Crystal & System & Functional & Remark & Result \\
\hline
isolated slab with 6 metal-atom layers built from bulk antipolar Pbca ZrO$_2$ in the (100) orientation & indexed on a 10.1 × 5.3 × 5.1 Å cell, with 1 × (O added as a peroxide) on each face per 27 Å² cell & HSE06 on r²SCAN+rVV10 geometries & not checked against measurements; the k-mesh can miss a band edge & ionisation energy I (mean of top and bottom faces) 8.04 eV; average electron affinity (EA) of the top and bottom surfaces 3.06 eV; calculated band-gap energy (counting any surface states) 4.98 eV \\
free-standing (011) slab of polar orthorhombic (Pca21) Hf$_{0.5}$Zr$_{0.5}$O$_2$ with 6 cation layers & polar axis c, Hf and Zr in alternate planes, bare & one-shot HSE06 on r²SCAN+rVV10 orbitals and geometries & this method missed its lab check; it may have no barrier to the lower form; only metastable; the k-mesh can miss a band edge & ionisation energy from the bulk band edge (polarisation's positive face) 7.30 eV; bulk-based ionization potential (IP) of the negative polar face 7.98 eV \\
unsupported 8-cation-layer HfO$_2$ ($\bar{1}$01) slab cleaved from the monoclinic P21/c phase & with 3 HCl taken up on each face per 35 Å² cell & r²SCAN+rVV10 & not checked against measurements; some molecules are loosely bound and turn easily; sensitive to the arrangement of H; the k-mesh can miss a band edge & ionisation energy I (mean of top and bottom faces) 7.96 eV; average electron affinity (EA) of the top and bottom surfaces 3.33 eV; calculated band-gap energy (counting any surface states) 4.63 eV \\